Calculated properties

With AM05, we obtain for the point defect Na_Ta in alpha-Ta2C [#164] (1 in 18) a density of electronic states g(E) within roughly 0.4 eV on either side of the Fermi level of 0.394 states/eV per atom.

Calculations on Sn3AlAu2Ag10 [#25] (far pair) with r²SCAN+SOC (remark: doubtful) yield a density of electronic states g(E) within roughly 0.4 eV on either side of the Fermi level of 0.265 states/eV per atom.

With r²SCAN+SOC, we obtain for hexagonal RuScSi a density of electronic states g(E) within roughly 0.4 eV on either side of the Fermi level of 0.248 states/eV per atom.

With r²SCAN+SOC, we obtain for MoW5Ta6 [#71] a density of electronic states g(E) within roughly 0.4 eV on either side of the Fermi level of 0.757 states/eV per atom.

With OFR2, we obtain for Al substituting for Nb (7-fold site) in Nb5Te4 [I4/m] (20% Al) a density of electronic states g(E) within roughly 0.4 eV on either side of the Fermi level of 0.544 states/eV per atom.

With r²SCAN, we obtain for the point defect Pb_In in In3Te4 [#215] (1 in 12) a density of electronic states g(E) within roughly 0.4 eV on either side of the Fermi level of 0.432 states/eV per atom.

With LDA, we obtain for Cu9NiPt2 [#164] a density of electronic states g(E) within roughly 0.4 eV on either side of the Fermi level of 0.584 states/eV per atom.

With r²SCAN, we obtain for Sr5CaZn4Ga2 [P3m1] a density of electronic states g(E) within roughly 0.4 eV on either side of the Fermi level of 0.608 states/eV per atom and a ΔE_mix vs. P-3m1 Ca3Zn2Ga and P-3m1 Sr3Zn2Ga of 7.200 meV atom⁻¹.

Calculations on the point defect O_N in Ga2V3N [#213] (1 in 4) with HSE06 yield a density of electronic states g(E) within roughly 0.4 eV on either side of the Fermi level of 0.440 states/eV per atom.

With PBEsol, we obtain for the point defect Rh_Mo in A15 Mo3Ge (1 in 24) a density of electronic states g(E) within roughly 0.4 eV on either side of the Fermi level of 0.558 states/eV per atom.

With HISS, we obtain for the point defect Ag_Pd in PdTe2 [#164] (1 in 9) a density of electronic states g(E) within roughly 0.4 eV on either side of the Fermi level of 0.358 states/eV per atom.

With PBEsol, we obtain for the point defect Bi_Sb in Sr4SbTe3 [#221] (1 in 4) a density of electronic states g(E) within roughly 0.4 eV on either side of the Fermi level of 0.491 states/eV per atom.

With vdW-DF3-opt2, we obtain for the point defect Be_Si in AlCo2Si2 [#164] (25% Be) a density of electronic states g(E) within roughly 0.4 eV on either side of the Fermi level of 0.596 states/eV per atom.

Calculations on Ni substituting for Co in TiFeCo4 [F-43m] (1 in 16) with r²SCAN (remark: doubtful) yield a density of electronic states g(E) within roughly 0.4 eV on either side of the Fermi level of 0.975 states/eV per atom, a spin polarisation near the Fermi level of -56.30 %, a M_tot per cell of 32.89 μ_B and a highest spin moment of any atom of 3.111 μ_B.

Calculations on the point defect Cd_In in In2AuTi [#123] (1 in 16) with PBEsol yield a density of electronic states g(E) within roughly 0.4 eV on either side of the Fermi level of 0.563 states/eV per atom.

Calculations on EuFe2P2 [I4/mmm] with r²SCAN yield a density of electronic states g(E) within roughly 0.4 eV on either side of the Fermi level of 0.980 states/eV per atom, a spin polarisation near the Fermi level of 55.29 % and a highest spin moment of any atom of 6.397 μ_B.